According to transition-state theory on rev-vdW-DF2//r2SCAN+rVV10, tetrakis(dimethylamido)molybdenum adsorbed on a full inhibitor layer of bis(dimethylamino)dimethylsilane (bound by SiMe2(NMe2)2 + H* → SiC4H12N* + C2H7N; 2.1 per nm²), less one molecule per cell, on amorphous SiO2 film surface with an areal OH density of 4.1/nm² (simulation cell cross-section 1.45 nm²) (remark: not checked against measurements; one patch of a glass that a learned potential made; the reference layer relaxed to a lower form; the slab has a lower form; with estimated vibrations) has a base-10 logarithm of the rate constant for desorption of the intact molecule in s⁻¹ at 150 °C of 12.2.

According to transition-state theory on optB88-vdW//r2SCAN+rVV10, tris(dimethylamino)silane adsorbed on a full inhibitor layer of aniline (bound by aniline → C6H6N* + ½ H2; 5.4 per nm²), less one molecule per cell, on bare Cu(111) surface (simulation cell cross-section 1.48 nm²) (remark: not checked against measurements; with estimated vibrations) has a base-10 logarithm of the rate constant for desorption of the intact molecule in s⁻¹ at 150 °C of 10.9 and a base-10 logarithm of the rate constant for desorption of the intact molecule in s⁻¹ at 250 °C of 12.3.

According to transition-state theory on optB88-vdW//r2SCAN+rVV10, isopropoxodimethylaluminium adsorbed on a full inhibitor layer of butanethiol (bound by BuSH → C4H9S* + ½ H2; 6.1 per nm²) on bare W(110) (1.48 nm² cell) (remark: not checked against measurements; with estimated vibrations) has a base-10 logarithm of the rate constant for desorption of the intact molecule in s⁻¹ at 150 °C of 12.8.

At the transition-state theory on ωB97M-V//r2SCAN+rVV10 level, tricarbonyl(trimethylenemethane)ruthenium adsorbed on a full inhibitor layer of (dimethylamino)trimethylsilane (bound by SiMe3(NMe2) + H* → SiC3H9* + C2H7N; 3.1 per nm²), less one molecule per cell, on surface-hydroxylated (-111)-oriented monoclinic HfO2 carrying 2.3 terminally bound and 2.3 bridged OH per nm² (simulation cell cross-section 1.31 nm²) (remark: not checked against measurements; the reference layer relaxed to a lower form; with estimated vibrations) shows a base-10 logarithm of the rate constant for desorption of the intact molecule in s⁻¹ at 150 °C of 11.3 and a base-10 logarithm of the rate constant for desorption of the intact molecule in s⁻¹ at 250 °C of 12.9.